- orthorhombic KInSb₄ [Pnma, no. 62], temperature: 300: Boltzmann equation in r²SCAN direction-averaged lattice contribution to the thermal conductivity at room temperature from Boltzmann transport theory at the r2SCAN level 1.17 W/mK, lowest principal lattice thermal conductivity at room temperature from the phonon Boltzmann equation with r2SCAN force constants 0.52 W/mK, κL anisotropy (max/min) at room temperature from the r²SCAN phonon BTE 4.72, average phonon linewidth-to-frequency ratio at room temperature from the Boltzmann transport equation with r2SCAN 1.99 %, Wigner coherence term as a fraction of the total lattice thermal conductivity at room temperature (r2SCAN, Boltzmann transport) 6.73 %
- tetragonal TiPt₇BeSi [I4mm, no. 107]: DFT (r2SCAN) volume per atom 14.7 A^3/atom
- B1 SrTe: DFT (r2SCAN) ion-clamped dielectric constant (r²SCAN) 5.32
- triclinic K₅CaNi₆O₁₂ [P1, no. 1]: r²SCAN+U modulus of rigidity 27 GPa, elastic modulus 72 GPa
- MgNiMnF6 [P42nm], temperature: 300, mass of: Mg, mass: 57.0: Boltzmann equation in r²SCAN+U, with Mg's mass set to 57 average phonon linewidth-to-frequency ratio at room temperature from the r2SCAN+U Boltzmann transport equation with the mass of one element modified 1.95 %, relative coherence contribution to the lattice thermal conductivity at room temperature (BTE, r2SCAN+U, mass of one element modified) 7.19 %, 4ph share of the total scattering rate of heat-carrying phonons at room temperature (r2SCAN+U phonon BTE, mass substitution on one element) 9.3 %, phonon MFP at 50% κL accumulation at room temperature from the r2SCAN+U BTE with the atomic mass of one element modified 19.6 nm
- monoclinic Tl₈Cd₃Zn₉Te₁₆ [P2, no. 3], temperature: 300: DFT (r2SCAN) phonon thermal conductivity κph in the direction where it is highest, from the Boltzmann equation with r2SCAN at room temperature 0.44 W/mK, average lattice thermal conductivity κL at room temperature without isotope scattering (Boltzmann transport equation, r2SCAN) 0.41 W/mK, fractional four-phonon contribution to the inverse lifetime of heat-carrying phonons at room temperature from Boltzmann transport theory at the r2SCAN level 13.9 %, phonon mean free path at 50% cumulative lattice thermal conductivity at room temperature (BTE, r2SCAN) 39.4 nm, κ_lat along the a axis at room temperature from the phonon Boltzmann equation in r2SCAN 0.40 W/mK, phonon thermal conductivity along b at room temperature from r²SCAN Boltzmann transport calculations 0.38 W/mK
- cubic Cu₄Si [P2₁3, no. 198]: DFT (r2SCAN) intermediate principal plasma energy normalized to the largest 1, solar absorptance of a flat surface 35 %, visible light transmittance of a film 10 nm thick 17 %, LSPR quality factor −ε′/ε″ (λ = 633 nm) 0.23, reflectance at 633 nm 63 %, reflectance contrast between polarisations at 633 nm 0 points
- Zr₂BS MAX phase, spin-orbit: if heavy: DFT (r2SCAN) r2SCAN electron-phonon resistivity at room temperature in the lowest-resistivity direction, including any SOC correction 19.60 μΩ-cm, r2SCAN electrical resistivity anisotropy ratio (max/min, including any SOC correction) 8.00, phonon contribution to the resistivity at 77 K from Ziman's formula with the r2SCAN functional and any spin-orbit coupling (SOC) correction 2.78 μΩ-cm, phonon-limited TCR at room temperature (r2SCAN, including any SOC correction) 0.423 % per K, τ_Drude (300 K, r2SCAN, SOC-corrected where applicable) 10.7 fs, ωp (r2SCAN + SOC correction, if any) 4.07 eV
- orthorhombic CaMgZn₂O₄ [Pmn2₁, no. 31]: DFT (r2SCAN) mass density 4.14 g/cm³, ΔE vs. competing phases 78 meV atom⁻¹, atomisation energy per atom 4.55 eV per atom
- monoclinic Tl₂PdAs₂Se₅ [C2/c, no. 15], temperature: 300: r²SCAN+rVV10 κL along c at room temperature (r2SCAN-BTE) 0.61 W/mK
- cubic Mg₃NiO₄ [Pm3̄m, no. 221]: r²SCAN+U+rVV10 net magnetic moment μ 0.00 μ_B/atom
- tetragonal Hf₂Si [I4/mcm, no. 140]: DFT (r2SCAN) bulk modulus B0 148 GPa
- tetragonal SnGe₂O₆ [P4₂/mnm, no. 136]: DFT (r2SCAN) modulus of rigidity 126 GPa, elastic modulus 320 GPa
- Ba2CoB6O12 [R-3]: r²SCAN+U (remark: the magnetic order is undecided) maximum atomic magnetic moment μ_max 2.67 μB, saturation magnetisation μ_0M_s 0.15 T, min(E_non-FM) − EFM 0.0 meV per magnetic atom
- triclinic Sc₇Ti₄N₁₂(212̄) slab [P1̄, no. 2]: DFT (r2SCAN) work function φ 2.98 eV
- In3AlO6 [R-3]: DFT (r2SCAN) volume per atom 11.8 A^3/atom
- trigonal BiSnTe [P3̄m1, no. 164]: r²SCAN+rVV10 formation enthalpy -0.15 eV per atom
- hexagonal TlScSe₂ [P6₃/mmc, no. 194]: r²SCAN+rVV10 mass density 6.61 g/cm³, ΔE vs. competing phases -46 meV atom⁻¹, atomisation energy per atom 4.45 eV per atom
- PbPd3O8 [Pm]: DFT (r2SCAN) mass density 7.10 g/cm³, ΔE vs. competing phases 52 meV atom⁻¹, atomisation energy per atom 3.69 eV per atom
- monoclinic MgZr₄N₆ [C2/m, no. 12], gap: HSE06, wavelength: 248, period: 100, width: 30, height: 180: Meep, on PBEsol with the gap of HSE06 wire grid polarizer contrast ratio at 248 nm 57.2 dB, transmission of the wire grid at 248 nm 34 %
- monoclinic OsW₂Te₄ [C2/m, no. 12]: r²SCAN+rVV10 volume per atom 21.9 A^3/atom
- tetragonal V₇Fe₁₇Ga₄Al₄ [I4mm, no. 107]: r²SCAN+DMFT at 600 K with a fixed double counting, paramagnetic, with an assumed rate for phonons ρ(T = 600 K) calculated within DMFT 798 μΩ-cm
- triclinic Na₄SnGeBr₂Cl₆ [P1, no. 1]: r²SCAN+rVV10 bulk modulus B0 18 GPa
- monoclinic Hf₂TiO₆ [P2₁/c, no. 14]: DFT (r2SCAN) volume per atom 11.0 A^3/atom